{"formula": "Ti3Au2Ga3", "sg": "Immm", "xc": "r²SCAN", "electrons per atom (filled shells, Ti 3d)": 2.9, "band centre from the Fermi level (filled shells, Ti 3d) [eV]": -1.48, "electrons per atom (filled shells, Au 5d)": 9.6, "band centre from the Fermi level (filled shells, Au 5d) [eV]": -5.27, "electrons per atom (filled shells, Ga 4s)": 1.1, "band centre from the Fermi level (filled shells, Ga 4s) [eV]": -6.81}
{"formula": "Am4FeOS6", "sg": "P63mc", "xc": "r²SCAN", "site moments (Fe) [μB]": -3.57, "site moments (O) [μB]": -0.12}
{"formula": "Cr2MnGa", "sg": "Imm2", "xc": "r²SCAN", "energy of formation [eV per atom]": -0.1}
{"formula": "CoLaC2", "sg": "Amm2", "xc": "r²SCAN", "mean Bader charge (La) [e]": 1.68, "mean Bader charge (Co) [e]": 0.15, "mean Bader charge (C) [e]": -0.92}
{"formula": "Ga4PtBa4", "sg": "P42/nmc", "xc": "r²SCAN", "sunlight absorbed by an opaque piece [%]": 48, "daylight through a 10 nm film [%]": 23, "width of hyperbolic range [eV]": 0.00, "mean interband ε2 from 800 to 2500 nm": 24}
{"formula": "SrSnSb2", "sg": "I4/mcm", "xc": "r2SCAN+rVV10", "states at Fermi level with spin-orbit coupling [per eV per atom]": 0.17}
{"formula": "C18H14Cl4CuN4O10", "sg": "P-1", "xc": "r2SCAN+rVV10", "electron mass (along [1−10]) [m_e]": 26}
{"formula": "ZnFe2Ti2", "sg": "Immm", "xc": "r²SCAN", "nearest neighbours (Fe–Fe) [Å]": 2.19, "nearest neighbours (Fe–Zn) [Å]": 2.46, "nearest neighbours (Ti–Fe) [Å]": 2.53}
{"formula": "Y2Sc2CBi2", "sg": "I4/mmm", "xc": "r²SCAN", "colour CIELAB (L*)": 66, "colour CIELAB (a*)": 1, "colour CIELAB (b*)": -7, "colour CIELAB (C*)": 7}
{"formula": "MnNaCs2O4", "sg": "P21/m", "xc": "HSE06", "sizes of the largest moments within atomic spheres (Mn) [μB]": 1.56}
{"formula": "La10Ge3Se7", "sg": "C2/m", "xc": "r2SCAN+rVV10", "states at the Fermi level per eV per atom of its element (La 5d)": 0.54, "states at the Fermi level per eV per atom of its element (La 4f)": 0.10, "states at the Fermi level per eV per atom of its element (Ge 4s)": 0.003, "states at the Fermi level per eV per atom of its element (Ge 4p)": 0.19, "states at the Fermi level per eV per atom of its element (Se 4p)": 0.049}
{"formula": "V3Nb2P2", "sg": "C2/m", "xc": "r²SCAN", "elastic constant (C11) [GPa]": 309, "elastic constant (C12) [GPa]": 156, "elastic constant (C13) [GPa]": 175, "elastic constant (C22) [GPa]": 315, "elastic constant (C23) [GPa]": 181, "elastic constant (C33) [GPa]": 285}